DFT results

cobalt antimony sulfide (P213), (001)-plane biaxial strain: -2.4%, cell clamped out of plane; PBEsol; electron band mass: 4.67 mₑ
WHfO5 (Pmc21); PBEsol (remark: doubtful); electron band mass: 0.96 mₑ
MnMgS2 (P-4m2); PBE; electron band mass: 1.64 mₑ
thallous carbonate (C2/m); PBEsol; electron band mass: 0.49 mₑ
GeSi3O8 (Immm); PBEsol; electron band mass: 0.41 mₑ
Lu2TaNbO8 (P2); LAK; electron band mass: 4.09 mₑ
Sn2GeSiO8 (I-4); vdW-DF-cx; electron band mass: 0.20 mₑ
TiAl2Ba3O8 (Cm); PBE+U (remark: doubtful); electron band mass: 4.15 mₑ